{"formula": "MgSc₅Mn₃Ni₃", "sg": "#44", "xc": "MACE-MPA-0 (machine-learned potential)", "formation energy [eV/atom]": -0.14}
{"formula": "CO2-III", "sg": "Cmce", "case": "at 4 GPa", "xc": "r2SCAN+D3(BJ)", "electron band mass [m_e]": 1.24}
{"formula": "Li₂NiBr₅", "sg": "#8", "xc": "PBEsol", "shortest Li nearest-neighbour distance [Å]": 2.608, "longest Li bond length in the first coordination shell [Å]": 2.675}
{"formula": "BaAgCl₆", "sg": "#166", "xc": "r²SCAN", "formation energy [eV/atom]": -1.19}
{"formula": "Cu₂ZrTe₃", "sg": "#44", "xc": "HSE06", "formation energy [eV/atom]": -0.46}
{"formula": "In₂Al₃BN₆", "sg": "#146", "xc": "SCAN+rVV10", "hole eff. mass (directional harmonic avg.) [m_e]": 1.436}
{"formula": "mercurous fluoride", "sg": "#186", "measured": "Hg2F2 (I4/mmm): formation enthalpy = -485 kJ/mol, or -1.26 eV/atom (298 K)", "xc": "r2SCAN+D3(BJ)", "formation energy [eV/atom]": -1.00}
{"formula": "InGa4Sb5", "sg": "Imm2", "case": "on the lattice of InAl4Sb5", "xc": "GW (G0W0 from r2SCAN)", "calculated energy band gap [eV]": 0.60}
{"formula": "C6H8B2O4", "sg": "P-1", "case": "+2.4% biaxial strain in the (010) plane", "xc": "mTASK", "remark": "doubtful", "hole eff. mass (directional harmonic avg.) [m_e]": 2.081}
{"formula": "LaPtAu2", "sg": "C2/c", "case": "at 1.5 GPa", "xc": "r²SCAN", "unit cell dimension a [Å]": 5.318, "lattice constant b [Å]": 13.70, "lattice constant c [Å]": 5.325, "density [g cm⁻³]": 14.14, "average nearest-neighbor distance [Å]": 2.810, "shortest Pt nearest-neighbour distance [Å]": 2.735}
{"formula": "V3C", "sg": "Pnma", "xc": "HSE06", "electronic density of states near the Fermi level (within about 0.4 eV) [states/eV per atom]": 0.511}
{"formula": "VWGe₄", "sg": "#12", "case": "(100)-plane biaxial strain: -0.8%", "xc": "PBEsol", "volume [A^3/atom]": 14.5}
{"formula": "Ta2WSi3C6", "sg": "P3m1", "xc": "r²SCAN", "remark": "doubtful: two programs disagree under PBEsol", "k (589 nm)": 1.763}
{"formula": "Mn₂PtNi₉", "sg": "#123", "xc": "MACE-MPA-0 (machine-learned potential)", "volume [A^3/atom]": 11.7}
{"formula": "SrAu₄Bi₄", "sg": "#87", "xc": "rMS-RPBEl", "remark": "doubtful: it includes the strain energy of another functional's geometry", "formation energy [eV/atom]": -0.27}
{"formula": "MnRhGa", "sg": "#62", "xc": "PBEsol", "remark": "not the ground state", "total magnetic moment per atom [Bohr magnetons per atom]": 1.05}
{"formula": "CsBrCl2", "sg": "P63/mmc", "case": "+1% biaxial strain in the (0001) plane", "xc": "r²SCAN", "volume [A^3/atom]": 51.3}
{"formula": "Sr₂HfO₄", "sg": "#139", "case": "external pressure of 15 GPa", "xc": "MACE-MPA-0+D3(BJ) (machine-learned potential)", "shear modulus (VRH average) [GPa]": 86.09, "Young's modulus (Voigt–Reuss–Hill average) [GPa]": 225.5, "elastic tensor component C11 [GPa]": 391.8, "elastic tensor component C12 [GPa]": 82.82, "elastic tensor component C13 [GPa]": 122.2, "elastic tensor component C33 [GPa]": 341.9}
{"formula": "Lu₄FeZn₃", "sg": "#123", "case": "in the unit cell of Sc₄FeZn₃", "xc": "HSE06", "electronic density of states near the Fermi level (within about 0.2 eV) [states/eV per atom]": 0.518}
{"formula": "Ca₂HfSc₃Ir₄", "sg": "#21", "xc": "vdW-DF-cx", "electronic density of states near the Fermi level (within about 0.2 eV) [states/eV per atom]": 0.439}
{"formula": "Ti2Nb2WRu3", "sg": "P4mm", "xc": "HSE06", "electronic density of states near the Fermi level (within about 0.2 eV) [states/eV per atom]": 0.348}
{"formula": "Sn₅Ge₃O₈", "sg": "#99", "case": "P4mm atomic arrangement with 17% mixed pairs", "xc": "rev-vdW-DF2", "energy difference ΔE with respect to the P4mm arrangement having 50% dissimilar-atom pairs [meV atom⁻¹]": 2.106}
{"formula": "TaNb4C5", "sg": "R-3m", "case": "at 6 GPa", "xc": "rev-vdW-DF2", "electronic density of states near the Fermi level (within about 0.2 eV) [states/eV per atom]": 0.375}
{"formula": "C₂₈H₂₄N₂O₄S₄", "sg": "#2", "case": "external pressure of 2 GPa", "xc": "HSE06+D3(BJ)", "calculated energy band gap [eV]": 1.47}
{"formula": "AlB₂P₂Sb", "sg": "#156", "xc": "PBE0", "calculated Eg (direct) [eV]": 1.968}
{"formula": "SrPdBr6", "sg": "R-3m", "xc": "HSE06", "remark": "doubtful: it relaxed to a cell whose proportions differ from the given one's by over 8%", "calculated Eg (direct) [eV]": 1.634}
{"formula": "In3PAsSb", "sg": "Pm", "xc": "r²SCAN", "formation energy [eV/atom]": -0.30}
{"formula": "SnPt2O6", "sg": "C2/m", "case": "+3% shear strain between [001] and [010]", "xc": "SevenNet-l3i5+D3(BJ) (machine-learned potential)", "ΔE vs. the undeformed cell [meV atom⁻¹]": 1.470, "shear component of the stress tensor [GPa]": 1.235}
{"formula": "Ni₂AgPb", "sg": "#123", "xc": "PBEsol", "volume [A^3/atom]": 14.9}
{"formula": "Fe₅RhPt₂", "sg": "#139", "xc": "r²SCAN", "electronic density of states near the Fermi level (within about 0.2 eV) [states/eV per atom]": 0.847, "spin polarisation near the Fermi level [%]": -60.94, "highest spin moment of any atom [Bohr magnetons]": 3.038}
{"formula": "LaAuCdAs₂", "sg": "#156", "xc": "HSE06", "remark": "without LO-TO splitting", "highest Γ-point phonon frequency [cm^-1]": 174}
{"formula": "MnFePtCo", "sg": "#44", "case": "uniaxial strain ∥ [100]: -3.6%, transverse dimensions constant", "xc": "HSE06", "remark": "doubtful: it relaxed to a cell whose proportions differ from the given one's by over 8%", "total magnetic moment per atom [Bohr magnetons per atom]": 0.00}